Computed values

When the magnesium rhodium silicide Mg₂Rh₄Si₃ [Cmce] is calculated with DFT-r2SCAN, the real relative permittivity (n² − k²) at 633 nm is -2.3 and the absorptive part ε2 of the complex permittivity for 633 nm light is 15. When CaCu3Ge [Cmcm] is calculated with DFT-r2SCAN, the absolute value of eQV_zz/h at the germanium nucleus is 23.5 MHz and the frequency of the uppermost Ge NQR line is 3.90 MHz. We ran DFT-r2SCAN on Cs3NbF8 [P63mc] and found that its hole eff. mass (c direction) is 4.7 m0. When TiLuO₃ perovskite is calculated with r²SCAN+U, the mean atoms-in-molecules (AIM) charge on Lu is 2.19 e, the mean atoms-in-molecules (AIM) charge on Ti is 2.03 e and the mean atoms-in-molecules (AIM) charge on O is -1.41 e.